DFT results

Q: What does r²SCAN give for cubic Rb3CrS4 (space group I-43m) (on the lattice of Rb3CrSe4)?
A: The density of states within about 0.2 eV of the Fermi level is 0.568 states/eV per atom, the spin polarisation near the Fermi level is 100 % and the largest spin moment on one atom is 1.189 μB.

Task: estimate the DFT-LDA result for hexagonal CaCdOS (space group P63mc) (+0.5% uniaxial strain along [0001]).
Answer: volume 18.5 Å³ per atom

Q: What does vdW-DF2 give for trigonal InSb4Se7 (space group P-3m1)?
A: The density of states within about 0.4 eV of the Fermi level is 0.241 states/eV per atom.

Task: estimate the GLLB-SC result for monoclinic Ag2ZnSiS4 (space group Pc).
Answer: mean electron mass 0.23 electron masses

Task: estimate the GGA-PBEsol result for rhombohedral BiScTe3 (space group R3m).
Answer: volume 30.5 Å³ per atom

Task: estimate the GGA-PBEsol result for monoclinic Co4PtNi3 (space group C2/m) (-1.5% biaxial strain in the (100) plane).
Answer: net moment 1.15 μB per atom

Q: What does r²SCAN give for rhombohedral Rb3TeO3F3 (space group R3) (on the lattice of Cs3TeO3F3)?
A: The bulk modulus is 15 GPa.

Q: What does GGA-PBEsol give for tetragonal Sr2CoPd3Al4 (space group P-4m2)?
A: The energy of formation is -0.58 eV per atom.

Task: estimate the DFT-LDA result for cubic Ta6NiPt (space group Pm-3).
Answer: energy of formation -0.25 eV per atom

Task: estimate the GGA-PBEsol result for MnZnCu2Te4 (space group P-42m) (remark: not the ground state).
Answer: density of states within about 0.4 eV of the Fermi level 0.516 states/eV per atom and largest spin moment on one atom 3.559 μB

Q: What does r2SCAN+rVV10 give for orthorhombic W3ZrS6Te2 (space group Imm2) (-1% uniaxial strain along [001])?
A: The density of states within about 0.4 eV of the Fermi level is 0.380 states/eV per atom.

Task: estimate the GGA-PBEsol result for cubic La3CdO (space group Pm-3m).
Answer: density of states within about 0.2 eV of the Fermi level 0.706 states/eV per atom

Q: What does GGA-PBEsol give for orthorhombic Zr2TiMo9 (space group Immm)?
A: The volume is 16.1 Å³ per atom.

Task: estimate the HSE result for tetragonal ordered Mg0.25Hg0.5Zn0.25Te (space group P-4m2) (-1% uniaxial strain along [001]).
Answer: calculated smallest direct gap 1.146 eV, hole mass (harmonic mean over directions) 0.192 m_e, energy relative to the unstrained cell 0.291 meV/atom and uniaxial stress, positive in tension -0.277 GPa

Q: What does HSE give for rhombohedral ordered Ga0.2In0.8P0.4As0.6 (space group R3m) (remark: doubtful: it includes the strain energy of another functional's geometry)?
A: The energy of formation is -0.36 eV per atom.

Q: What does PET-OMat-S (machine-learned potential) give for Ti4CoNi3 (space group P-1) (P-1 order with 50% unlike pairs)?
A: The shear modulus (Hill average) is 37.27 GPa, the Young's modulus (Hill average) is 103.2 GPa, the highest zone-centre vibration of the computed cell is 302.8 cm⁻¹, the energy relative to the Cm order with 50% unlike pairs is -3.026 meV/atom, the Poisson's ratio (Hill average) is 0.385 and the longitudinal speed of sound in a polycrystal is 5.543 km/s.